Calculated properties

loss of one I atom from adsorbed AlFI₂ to the Al/Co-terminated CoAl(110) surface, leaving AlFI* and I* by rev-vdW-DF2 → length of the breaking Al-I bond in the transition state 3.65 angstrom, abs(ν_imag) at the TS, rigid slab 14 cm-1, net charge on the adsorbate at the saddle point (Bader partitioning) 0.03 e, zero-point vibrational energy correction to the forward reaction barrier -0.01 eV
scission of Al(CH₃)ClI* into Al(CH₃)Cl* and I* on γ-TiAl(110) terminated by Al by rev-vdW-DF2 → length of the breaking Al-I bond in the transition state 3.13 angstrom, abs(ν_imag) at the TS, rigid slab 21 cm-1, net charge on the adsorbate at the saddle point (Bader partitioning) -1.11 e, zero-point vibrational energy correction to the forward reaction barrier 0.00 eV